Calculated properties

| Crystal | Space group | Case | Functional | Remark | Result |
|---|---|---|---|---|---|
| rhombohedral Mo3Ti | R-3m, rhombohedral | +3% (11-20) biaxial strain | GGA-PBEsol | - | volume 16 Å3/atom |
| RuCu2O5 | I4mm | - | RPA@r²SCAN | - | ΔEf -0.6 eV atom⁻¹ |
| trigonal NbMoHf | P3m1, trigonal | - | PET-OMAD-S (machine-learned potential) | without LO-TO splitting | highest phonon wavenumber at q = 0 (without LO–TO splitting) 190 cm⁻¹ |
| Rb2SiSb2 | Ibam | - | r²SCAN | - | compression modulus 17 GPa |